optB88-vdW//rev-vdW-DF2 run on reaction WOCl4(g) + 4 SiH2Cl2(g) → WSi2(s) + SiCl4(g) + SiCl3OH(g) + H2(g) + 5 HCl(g) (remark: this method missed its lab check, putting depositions too far uphill) finished: ΔE_elec of reaction = 0.71 eV, ΔG_rxn (200 °C, each gas at 1 bar) = -0.79 eV, ΔG_rxn (300 °C, each gas at 1 bar) = -1.10 eV, ΔG_rxn (400 °C, each gas at 1 bar) = -1.41 eV
RPBE//rev-vdW-DF2 run on reaction Ru(MeCp)2(g) + 17/2 CH3OH(g) → Ru(s) + 17/2 CO(g) + 12 CH4(g) (remark: this method missed its lab check, putting depositions too far uphill) finished: ΔE_elec of reaction = -2.16 eV, ΔG_rxn (200 °C, each gas at 1 bar) = -10.70 eV, ΔG_rxn (300 °C, each gas at 1 bar) = -12.22 eV, ΔG_rxn (400 °C, each gas at 1 bar) = -13.73 eV